* TiSSe [P3m1, #156]: PBE+D3(BJ) density of states within about 0.2 eV of the Fermi level 0.251 states/eV per atom, mean Fermi velocity 3.654 10⁵ m/s, shear modulus (Hill average) 30.64 GPa, Young's modulus (Hill average) 73.88 GPa, elastic constant C11 125.2 GPa, elastic constant C12 26.69 GPa
* SnVS$_4$ [P2/m, #10], +1.6% uniaxial strain along [001], other dimensions held: DFT (LDA) density of states within about 0.2 eV of the Fermi level 0.468 states/eV per atom, spin polarisation near the Fermi level 32.74 %, largest spin moment on one atom 0.714 μB, energy relative to the unstrained cell 2.378 meV/atom, uniaxial stress, positive in tension 2.441 GPa
* hcp zinc: DFT-PBEsol density of states within about 0.2 eV of the Fermi level 0.254 states/eV per atom, mean Fermi velocity 11.54 10⁵ m/s, Drude plasma energy (mean over directions) 8.841 eV, Drude plasma energy (in the basal plane) 8.114 eV, Drude plasma energy (along c) 10.14 eV, resistivity times mean free path, ρλ (mean over directions) 8.617 10⁻¹⁶ Ω m² [experiment: plasma energy 10 eV, plasma energy 10.01 eV]
* NiCdPCl [I$\bar{4}$m2, #119]: DFT-r2SCAN density of states within about 0.2 eV of the Fermi level 0.645 states/eV per atom